Calculated properties

DFT-r2SCAN gives Cs₂Mg₂AsSb in P4mm a hole mass (harmonic mean over directions) of 0.612 m_e.
DFT-PBEsol predicts that CdZn₆Te₇ in R3m has a hole mass (harmonic mean over directions) of 0.263 m_e.
DFT-PBEsol predicts that Cu₃Al₃SiSe₈ in P-4 has a hole mass (harmonic mean over directions) of 0.524 m_e, a shear modulus (Hill average) of 28.10 GPa, a Young's modulus (Hill average) of 72.77 GPa, an elastic constant C11 of 83.52 GPa and an elastic constant C12 of 41.10 GPa.
vdW-DF-cx predicts that calcium hexafluoroplumbate in R-3 (remark: doubtful) has a hole mass (harmonic mean over directions) of 8.780 m_e.
vdW-DF3-opt1 gives MoSeTe in Pm a hole mass (harmonic mean over directions) of 1.306 m_e.
DFT-HSE06 predicts that GdRhH₆ in R-3m has a hole mass (harmonic mean over directions) of 0.241 m_e, a shear modulus (Hill average) of 49.77 GPa, a Young's modulus (Hill average) of 123.3 GPa, an elastic constant C11 of 165.7 GPa, an elastic constant C12 of 41.74 GPa and an elastic constant C13 of 42.08 GPa.
DFT-r2SCAN gives KIrS₂ in R-3m a hole mass (harmonic mean over directions) of 0.897 m_e.
TASK gives Li₂LuAlO₄ in I-42m (remark: doubtful) a hole mass (harmonic mean over directions) of 2.322 m_e.
WC gives Rb₂CdF₂Br₂ in I4/mmm (remark: doubtful) a hole mass (harmonic mean over directions) of 2.139 m_e.
LAK gives RaSe₂ in C2/c (remark: doubtful) a hole mass (harmonic mean over directions) of 1.522 m_e.
rVV10 gives hafnium molybdate in P-3m1 (remark: doubtful: it relaxed to a cell whose proportions differ from the given one's by over 8%) a hole mass (harmonic mean over directions) of 2.909 m_e, an elastic constant C11 of 64.70 GPa, an elastic constant C12 of 124.3 GPa, an elastic constant C13 of 23.92 GPa, an elastic constant C33 of 13.16 GPa and an elastic constant C44 of -29.32 GPa.
r2SCAN+D3(BJ) gives HgGa4As4S in R3m a hole mass (harmonic mean over directions) of 0.125 m_e.
TASK gives In2GaAl3P6 in P31m a hole mass (harmonic mean over directions) of 0.373 m_e.
DFT-r2SCAN predicts that AsVO₄ in I4₁/amd has a hole mass (harmonic mean over directions) of 0.516 m_e.
DFT-r2SCAN gives CsK₂LiCl₄ in Cmmm (remark: doubtful) a hole mass (harmonic mean over directions) of 1.778 m_e.
r2SCAN+D3(BJ)-ATM gives Sr₃VPO₈ in R3m a hole mass (harmonic mean over directions) of 2.471 m_e.